Simulation summary

| Formula | Space group | System | Method | Remark | Direction-averaged hole mass mh (harmonic mean) [m_0] |
|---|---|---|---|---|---|
| CdLi₂P₂Zn | R3m | -3% uniaxial strain along [1-100] | PBE+D3 | - | 0.216 |
| Ba₃O₉Sn₂Zr | P4/mmm | - | WC | - | 1.545 |
| ordered GeS₀.₅Se₀.₅ | Amm2 | - | rVV10 | doubtful | 0.147 |
| ordered ZnS₀.₅Se₀.₅ | Cm | - | LDA | - | 0.324 |